Simulation summary

formula, space group, case, method, remark, ΔE_sub [eV]
lonsdaleite-type elemental tin, -, "substitutional antimony impurity, 1 in 36", PET-MAD-S 1.6 (machine-learned potential), -, 0.2
TaNbS3Se, P3m1, "Bi substituting for Ta, 1 in 4", PBE+D3(BJ), -, 4.3
cubic gallium(III) antimonide, -, "lead substituting for gallium, 1 in 16", PBE, doubtful, 0.8
corundum (aluminum(III) oxide), -, "tungsten substituting for aluminum, 1 in 16", PBEsol, doubtful: it includes the strain energy of another functional's geometry, 6.8
Ge2Pd2Sr, I4/mmm, "arsenic substituting for germanium, 1 in 10", optB88-vdW, doubtful: it includes the strain energy of another functional's geometry, -0.2
Cd2Mn3Te5, Cm, "antimony substituting for tellurium (site 4 of 5), 1 in 15", PBEsol, not the ground state; doubtful, 1.0
spinel trigermanium tetranitride, -, "oxygen substituting for nitrogen, 1 in 16", r2SCAN, doubtful: it includes the strain energy of another functional's geometry, -0.9
ZrHfO4, P-4m2, "Sc substituting for Hf, 1 in 4", PBEsol, doubtful, 3.0
PbSe2Sn, P1, "bismuth substituting for lead (site 1 of 3), 1 in 6", LAK, doubtful: it includes the strain energy of another functional's geometry, 1.4
W, Im-3m, "Hf substituting for W, 1 in 32", PBEsol, -, -0.2
AsS3Tl3, R3m, "tellurium substituting for arsenic, 1 in 4", PBEsol, doubtful, 1.2
AlN4ScY2, R-3m, "carbon substituting for nitrogen (next to 3 Al and 3 Y), 1 in 16", PBE, -, 3.4